First-principles data

titanium diantimonide in Pnnm / r2SCAN+rVV10 / magnetic moment per atom: 0.00 μB per atom
Ba2CaBiO6 in Fm-3m / r2SCAN+rVV10 / magnetic moment per atom: 0.10 μB per atom
Ga(OH)2Cl in C2/m / DFT-r2SCAN / magnetic moment per atom: 0.00 μB per atom
zinc-blende GeSi in F-43m / DFT-HSE06 / magnetic moment per atom: 0.00 μB per atom